{"compound": "LiY2CrO6", "space_group": "P21/c", "method": "r²SCAN+U", "magnetic moment [μB per atom]": 0.10}
{"compound": "tetragonal SrPdGe₂Si", "space_group": "I4mm", "method": "DFT-r2SCAN", "Bader partial charge averaged over Sr sites [e]": 1.40, "Bader partial charge averaged over Pd sites [e]": -0.85, "Bader partial charge averaged over Ge sites [e]": -0.17, "Bader partial charge averaged over Si sites [e]": -0.20}